Calculations on a neutral I vacancy (site 1 of 2) in KBa2TlI6 (space group R3) (30-atom cell, from the pure elements) with DFT-PBEsol yield a defect formation energy of 3.50 eV. With DFT-r2SCAN, we obtain for neutral He at an interstitial site (Heᵢ) in cesium molybdenum bromide Cs₂MoBr₆ (space group Fm3̄m) (36-atom cell, from the pure elements) a defect formation energy of 0.18 eV.